Computed values

formula  space group  system  method  average outward displacement of the defect's nearest neighbors [Å]  largest displacement magnitude among host-lattice atoms [Å]
1T-titanium(IV) telluride  -  neutral titanium monovacancy (V(Ti)), calculated in a cell of 27 atoms  r²SCAN+D3(BJ)  -0.026  0.087
Al3As2Sb  Imm2  neutral Sb vacancy, 30-atom cell  DFT-PBEsol  -0.285  0.669
Sr₅Si₂Se  P4/mmm, No. 123  neutral selenium on the silicon site (Se(Si)), calculated in a cell of 32 atoms  DFT-PBEsol  0.088  0.425
CuInGeS₄  I4̄, No. 82  neutral copper on the germanium site (Cu(Ge)), calculated in a cell of 35 atoms  DFT-PBE  0.002  0.097